{"formula": "Ba2Ti3O8", "sg": "Pmmn", "xc": "HSE06", "computed smallest direct gap [eV]": 3.98, "computed band gap including spin-orbit coupling [eV]": 3.86}
{"formula": "Ca16Si3Sb2Te7", "sg": "Pm", "xc": "r2SCAN+rVV10", "D_calc [g cm⁻³]": 3.53, "signed distance to the hull of all other phases (positive above) [meV per atom]": 92, "cohesive energy [eV per atom]": 3.88}
{"formula": "chalcopyrite-type zinc silicon phosphide", "case": "(110) surface", "xc": "r²SCAN", "ionization potential [eV]": 5.79}
{"formula": "Sr3FeGaO6", "sg": "Cmmm", "xc": "r2SCAN+U", "highest magnetic moment on any atom [Bohr magnetons]": 3.76, "spontaneous magnetization [T]": 0.00, "magnetic energy difference ΔE = E_other − E_FM (lowest-energy other order) [meV per magnetic atom]": -47}
{"formula": "PtHf15Ge16", "sg": "Cm", "xc": "r²SCAN", "incompressibility [GPa]": 127}
{"formula": "Sc11Te16", "sg": "C2/m", "xc": "r2SCAN+rVV10", "ΔE_f [eV per atom]": -1.42}
{"formula": "strontium metatantalate", "sg": "P-31m", "case": "fluorine replacing oxygen", "xc": "the study of a defect in HSE06 (on r2SCAN's structures)", "dopant donor ionisation energy from the conduction-band edge calculated with HSE06 [eV]": 0.97, "HSE06 defect acceptor level above the VBM [eV]": 5.11, "depth of the deepest CTL from the closest band edge (HSE06 hybrid functional) [eV]": 0.97}
{"formula": "CsBiTe2", "sg": "R-3m", "case": "(10-11) surface", "xc": "r2SCAN+rVV10", "surface energy σ [J/m2]": 0.34}
{"formula": "CuHf", "sg": "P4/nmm", "case": "(102) surface", "xc": "GGA-PBEsol", "workfunction [eV]": 4.14}
{"formula": "BiCu2SbS4", "sg": "Pmc21", "xc": "r2SCAN+D4", "incompressibility [GPa]": 58}
{"formula": "zinc silicate-I", "case": "hydrogen in an interstitial position", "xc": "r2SCAN, against HSE06's band edges", "donor energy level below the bottom of the conduction band [eV]": 0.78, "acceptor level position above E_v [eV]": 4.05, "distance of the deepest charge transition level from the closer band edge [eV]": 0.78, "formation energy of H_i⁺ at the VBM relative to H2 gas [eV]": -1.99}
{"formula": "Cr3In2Cl8", "sg": "P-3m1", "xc": "r2SCAN+rVV10", "remark": "the magnetic order is undecided", "highest magnetic moment on any atom [Bohr magnetons]": 3.45, "spontaneous magnetization [T]": 0.41, "magnetic energy difference ΔE = E_other − E_FM (lowest-energy other order) [meV per magnetic atom]": 0.4}
{"formula": "Sn2MnVSb2", "sg": "F222", "xc": "r2SCAN+rVV10", "incompressibility [GPa]": 74}
{"formula": "BeSrSi", "sg": "P63/mmc", "xc": "r2SCAN+rVV10", "incompressibility [GPa]": 61}
{"formula": "hafnium germanate", "sg": "C2", "xc": "r²SCAN", "D_calc [g cm⁻³]": 8.40, "signed distance to the hull of all other phases (positive above) [meV per atom]": 45, "cohesive energy [eV per atom]": 6.38}
{"formula": "CdCsAs", "sg": "P4/nmm", "xc": "r2SCAN+rVV10", "net magnetic moment μ [μB per atom]": 0.00}